{"formula": "a-SiO₂ with an OH site density of 4.1 sites/nm²", "case": "bis(diethylamino)silane adsorbed on a full inhibitor layer of (dimethylamino)trimethylsilane (bound by SiMe3(NMe2) + H* → SiC3H9* + C2H7N; 2.8 per nm²), less one molecule per cell,, surface cell area 1.45 nm², p = 10 Pa", "xc": "transition-state theory on HSE06-D3(BJ)//r²SCAN+rVV10", "remark": "not checked against measurements; one patch of a glass that a learned potential made; the slab has a lower form; with estimated vibrations", "base-10 logarithm of the equilibrium fractional coverage of the intact adsorbate at 250 °C, without reactions": -8.5}
{"formula": "amorphous Si3N4 with 4.3 NH2 and 4.3 NH per nm², carrying the product of Ru(tmm)(CO)3 → Ru(tmm)(CO)2* + CO", "case": "H2 adsorbed, surface cell area 1.16 nm², p = 10 Pa", "xc": "transition-state theory on ωB97M-V//r²SCAN+rVV10", "remark": "not checked against measurements; one patch of a glass that a learned potential made; the slab has a lower form", "base-10 logarithm of the equilibrium fractional coverage of the intact adsorbate at 250 °C, without reactions": -7.7}